DFT results

Compound & Space group & Case & Method & Remark & Result \\
\hline
Ca$_4$FeO$_5$(100) surface & I4/m & slab thickness = 11.0 Å & DFT (PBEsol) & - & surface energy γ 0.98 J/m² \\
Mn$_2$NiO$_8$ & - & ruthenium replacing manganese in a sheet, 1/6 substitution & DFT (r2SCAN) & - & lattice parameter along the a axis 4.952 Å; thickness t measured between outermost atomic centres 6.743 Å; avg. dopant–NN distance (4 neighbors) 1.720 Å; ΔA$_{atom}$/A$_{atom}$ 0.467 % \\
BeZnTe$_2$(010) surface & Cm & slab thickness = 6.2 Å & HISS & - & computed E$_{gap}$ 2.41 eV \\
Mn$_2$Si$_2$Y(100) surface & I4/mmm & film 7.7 angstroms in thickness & hybrid DFT (HSE06) & doubtful: it includes the strain energy of another functional's geometry & surface energy γ 1.71 J/m² \\
MgZrNi2Bi2 & I-42d & - & DFT (r2SCAN) & - & cell volume per atom 20.0 Å^3/atom \\
CaGa$_2$O$_4$ & Fd$\bar{3}$m & neutral gallium vacancy, 28 atoms per supercell, pure elements as reference & MACE-MPA-0 (machine-learned potential) & - & defect formation enthalpy ΔH$_f$ 7.91 eV \\
IrInO4 & P2/c & - & hybrid DFT (HSE06) & doubtful: a missing or small moment may come from starting with too little spin, or none & density of states within about 0.4 eV of the Fermi energy 0.175 states/eV per atom \\
HfZrPdS$_6$ & P1 & - & DFT (PBEsol) & - & harmonic mean of the directional hole effective masses 1.361 m₀; formation energy referenced to the P$\bar{1}$ phases of Zr$_2$PdS$_6$ and Hf$_2$PdS$_6$ 0.265 meV/atom \\